Computed values

1. As2Fe2H2HgO10 in P21/c, no. 14: PBEsol+DMFT at 600 K with no U on the anions, paramagnetic, at long wavelengths DMFT refractive index n in the long-wavelength limit 1.969
2. AlCu2GaTe4 in I-4, no. 82: r²SCAN bulk modulus 55 GPa
3. AgCdSb in F-43m, no. 216: r²SCAN theoretical bandgap energy 0.0 eV
4. Er11Ir4Tl9 in Cmmm, no. 65: r²SCAN cell volume per atom 24 Å³ per atom
5. AlGe3Tb2 in Pnma, no. 62: r²SCAN bulk modulus 79 GPa
6. Li2N2Sn in P-3m1, no. 164: HSE cell volume per atom 10 Å³ per atom
7. Bi2TiO5 in Cmc21, wavelength: 589: HSE HSE06 refractive index at 589 nm 2.22, double refraction at 589 nm calculated from HSE06 hybrid-functional bands 0.019
8. magnesium metaborate in C2/c, no. 15: r2SCAN+rVV10, harmonic lowest Γ-point optical phonon frequency (r2SCAN, negative if imaginary) 235 cm^-1, ω_max(Γ) (r2SCAN, no LO-TO splitting) 1147 cm^-1, DFT (r2SCAN) frequency of the lowest-lying period-doubling lattice mode (imaginary taken as negative) 109 cm^-1, frequency of the most unstable phonon mode from r2SCAN (negative, or 0 if all modes are stable) 0 cm^-1, highest lattice vibrational frequency from the r2SCAN meta-GGA 1290 cm^-1, phonon DOS centroid (r2SCAN) 628 cm^-1